Q: What does r2SCAN+rVV10 give for the band of the O-H stretch of hydrogen-bonded OH bonded to Mo and Si (one mode per cell) at the reacting site before the step O-H* + O-MoOCl3* → (O)2MoOCl2* + HCl (earlier: MoOCl4 binds at O-H and loses Cl as HCl) on amorphous SiO₂ surface with 4.1 OH groups per nm² (1.5 nm² cell) (remark: such values missed their lab check in r2SCAN+rVV10; one small patch, and a learned potential made the glass)?
A: The harmonic wavenumber is 3478 cm-1 and the harmonic wavenumber with D in place of H is 2533 cm-1.